Calculated properties

| Crystal | Symmetry | Theory | Result |
|---|---|---|---|
| monoclinic Hf1 Sc5 | C2/m | r2SCAN meta-GGA | ρλ figure of merit along the worst transport axis 26.6 ×10⁻¹⁶ Ω m² |
| TaCrZn | R-3m | r2SCAN meta-GGA | occupation n_5d per Ta atom 4.2; barycentre of the filled part of the Ta 5d band referenced to the Fermi energy -1.98 eV; occupation n_3d per Cr atom 5.2; barycentre of the filled part of the Cr 3d band referenced to the Fermi energy -2.11 eV; occupation n_3d per Zn atom 9.9; barycentre of the filled part of the Zn 3d band referenced to the Fermi energy -7.43 eV |
| orthorhombic Ge1 Si1 Sr2 | Amm2 | r2SCAN meta-GGA | occupation n_4s per Ge atom 1.6; barycentre of the filled part of the Ge 4s band referenced to the Fermi energy -8.63 eV; occupation n_4p per Ge atom 3.6; barycentre of the filled part of the Ge 4p band referenced to the Fermi energy -2.53 eV; occupation n_3p per Si atom 3.5; barycentre of the filled part of the Si 3p band referenced to the Fermi energy -2.41 eV |
| monoclinic Ag1 Au2 Zn4 | P2_1/m | r2SCAN meta-GGA | EFG Vzz (Ag) 5.59 ×10²¹ V/m²; silver electric field gradient (EFG) asymmetry parameter 0.63 |